## gaseous SeH(NH2), name: amidohydridoselenium
binary-encounter-Bethe (BEB) theory on G0W0 levels//ωB97X-D3(BJ) results
remark: not checked against measurements
electron-impact ionization rate coefficient (Maxwellian electrons, kT = 2 eV): 3.6e-16 m³/s
electron-impact ionization rate coefficient (Maxwellian electrons, kT = 3 eV): 2.5e-15 m³/s
electron-impact ionization rate coefficient (Maxwellian electrons, kT = 5 eV): 1.4e-14 m³/s
electron-impact ionization rate coefficient (Maxwellian electrons, kT = 10 eV): 6.2e-14 m³/s

## β-Si3N4, O_N-Al_Si pair, on the N site with 3 Si neighbours at a mean 1.73 Å, net spin 0 μB at charge 0 and 1 μB at charge -1
DD-r²SCAN results
remark: one charge is never the lowest (negative U)
mass-weighted displacement ΔQ between the charge states (0/-1): 5.87 amu^½ Å
largest displacement of an atom between the charge states (0/-1): 1.05 Å

## α-cristobalite SiO2(101) with 4.9 single silanols per nm², loss peak (mostly the O-H stretch of hydrogen-bonded OH bonded to Si) in the infrared difference spectrum (after less before, reacting groups only, field normal to the surface, 20 cm-1 line width) of the step O-Ru(C5H5)* + H2O → O-Ru(OH)* + CpH (earlier: RuCp2 binds at O-H and loses Cp as CpH), 1.6 nm² cell
r²SCAN+rVV10 results
remark: not checked against measurements; the product may have lower forms
infrared intensity lost (per cell, as that of one line of the same height): 17 km/mol

## ZnTe (space group F-43m, No. 216), point defect Fe_Zn, net spin 4 μB at charge 0 and 3 μB at charge -1
HISS results
remark: this method missed its lab check
transition level above valence band (0/-1): 2.04 eV
transition level below conduction band (0/-1): 0.59 eV

## F/a-HfO2 at 6.7 F atoms nm⁻², surface F atom (bonded to Hf, and to Ta of the adsorbate; 2.0 Å below the adsorbate-free surface's top heavy atom) beside intact adsorbed TaCl5, coverage 0.84 per nm²
r²SCAN ΔSCF on r²SCAN+rVV10 geometries results
remark: its lab check passed, but had no case like this; one small patch, and a learned potential made the glass; the surface is metastable, as it has a lower form
core-level F 1s binding energy (from the vacuum level of the adsorbate-free surface, calibrated to one measured line): 691.98 eV

## NbOI2-type HfOCl2 monolayer, relaxed from a polar start
HSE06 on r²SCAN+rVV10 geometries results
remark: not checked against measurements; it has no polar well; another form is lower than the polar one
computed band gap: 4.1 eV

## reaction SiHCl3* → SiCl3* + H* on Si-terminated MnP-type RhSi(011) (axes b < a < c) precovered with 3.8 PF3 per nm², 1.58 nm² cell
RPBE//rev-vdW-DF2 results
energy of the transition state relative to the gas-phase reactant: 1.44 eV

## alpha-Al2O3 (space group R-3c), Ca on Al's site next to Hf on Al's site, charge -1, spin 1/2, about C3 symmetry, nucleus: Ca with 6 O at 2.09 to 2.29 Å, part of the defect, 2.83 Å from the atom with the most spin
PBEsol on HSE06 geometries results
quadrupole coupling eQVzz/h of ⁴³Ca: -3.87 MHz
net spin on the atom (in its Voronoi cell): 0.078 electrons

## gas-phase dissociative ionization e⁻ + Cu(nacnac)(OH2) → Cu(nacnac)⁺ + H2O + 2 e⁻, nacnac: N,N'-dimethyl-2,4-pentanediiminato
B2GP-PLYP-D3(BJ)//ωB97X-D3(BJ) results
remark: not checked against measurements; spin-contaminated
thermochemical threshold energy at 0 K: 7.13 eV

## Si2CN4 (space group Aea2), Pb on C's site
HSE06 results
remark: spin-orbit coupling matters here, and is left out; the host's gap may be too narrow
transition level above valence band (+1/0): 1.11 eV
transition level below conduction band (+1/0): 4.67 eV
transition level above valence band (0/-1): 2.64 eV
transition level below conduction band (0/-1): 3.15 eV
transition level above valence band (-1/-2): 3.22 eV
transition level below conduction band (-1/-2): 2.56 eV

## β-Ga2O3, H_i-N_O pair, on the O site with 3 Ga neighbours at a mean 1.87 Å, net spin 0 μB at charge +2 and 1 μB at charge +1, in a metastable form at charge +1
HISS results
remark: one charge is never the lowest (negative U); the pair isn't bound at some charges; this method missed its lab check
transition level above valence band (+2/+1): 1.87 eV
transition level below conduction band (+2/+1): 3.52 eV

## single Zr adatom at an A step (with a square microfacet) of Ni(111)
transition-state theory on r²SCAN+rVV10 with RPBE's prefactor results
remark: this method missed its lab check on barriers; only a scale, as the barrier is under 3 kT
rate per path of hopping along the step's foot (400 °C): 1.8e+11 s⁻¹

## α-AlF3(01-12) with a single AlF3 ad-unit, ligand transfer F* + GeCl4 → Cl* + GeFCl3, which hands Cl to the added Al atom (originally bonded to 5 F), 1.92 nm² cell
RPBE//r²SCAN+rVV10 results
remark: not checked against measurements; the product has a lower form
reaction energy (from the separated reactants to the separated products): 0.39 eV
desorption energy of the gaseous product: -0.35 eV

## amorphous In-Ga-Zn-O (In:Ga:Zn = 5:1:6), O atom (bonded to 2 In, 1 Ga and 1 Zn; 3.40 Å from the defect) at an O vacancy with one H 2.0 Å away (charge -1; as H on metal; the missing O was bonded to 1 In, 1 Ga and 1 Zn; the metals nearest to the vacant site are Zn at 1.6 Å, Ga at 1.7 Å, In at 2.3 Å, Zn at 3.4 Å and In at 3.4 Å)
HSE06 on r²SCAN geometries results
remark: such values missed their lab check; a learned potential made the glass; it may ionize in a larger cell; metals trap two of the electrons, and in HSE06 such forms are almost never as stable as charge +1
quadrupole coupling C_Q of ¹⁷O: 2.25 MHz

## wurtzite AlN, Ge_Al-Ga_Al pair, charge 0, spin 1/2, about Cs symmetry, nucleus: Al with 4 N at 1.86 to 1.89 Å, 3.19 Å from the atom with the most spin
PBEsol on HSE06 geometries results
remark: this charge is never the stable one; the isotropic part lacks core polarization
isotropic ²⁷Al hyperfine coupling a: 22.8 MHz
axial ²⁷Al hyperfine coupling b (A∥ = a + 2b): 1.73 MHz

## CH3NC(CH3)N* → CH3CNCH3* + N* on the Ni/Si-terminated NiSi(010) surface (lattice parameters b < a < c)
RPBE//rev-vdW-DF2 results
remark: not checked against measurements
reaction energy (each species adsorbed separately): -0.34 eV